DFT results

- Ga2TeS2 [I41md]: r2SCAN+rVV10 and r2SCAN (remark: signs depend on the cell's orientation) d15 coefficient -1.0 pC/N, d31 coefficient -1.7 pC/N, d33 coefficient 2.6 pC/N
- boron nitride [P-6m2]: r2SCAN+rVV10 and r2SCAN (remark: signs depend on the cell's orientation) d22 coefficient 0.5 pC/N